{"formula": "PtSi on Si(110), with segregated Te", "xc": "DFT (r2SCAN)", "γ_int [J/m^2]": 0.82}
{"formula": "Ti2AlN/ZnS(001)", "xc": "DFT (r2SCAN)", "γ_int [J/m^2]": -1.02}
{"formula": "NbB/β-Ga2O3(001)", "xc": "DFT (r2SCAN)", "γ_int [J/m^2]": 0.92}
{"formula": "ErAu/Ge(001)", "xc": "DFT (r2SCAN)", "γ_int [J/m^2]": 0.14}
{"formula": "TiCu2Al/Ga2AsSb(110)", "xc": "DFT (r2SCAN)", "γ_int [J/m^2]": 0.47}
{"formula": "TiSi/Si(001), with segregated Ge", "xc": "DFT (r2SCAN)", "γ_int [J/m^2]": 1.54}
{"formula": "ScB12/H-terminated diamond(001)", "xc": "DFT (r2SCAN)", "γ_int [J/m^2]": 2.51}
{"formula": "NbNi3/O-terminated diamond(111)", "xc": "DFT (r2SCAN)", "γ_int [J/m^2]": -3.99}
{"formula": "YZn on Cd2SeTe(001)", "xc": "DFT (r2SCAN)", "γ_int [J/m^2]": -1.46}
{"formula": "Mg3La on SiGe(110)", "xc": "DFT (r2SCAN)", "γ_int [J/m^2]": -0.92}
{"formula": "Gd on AlSb(110)", "xc": "DFT (r2SCAN)", "γ_int [J/m^2]": -1.96}
{"formula": "LuSi/Si(111), with segregated N", "xc": "DFT (r2SCAN)", "γ_int [J/m^2]": 0.34}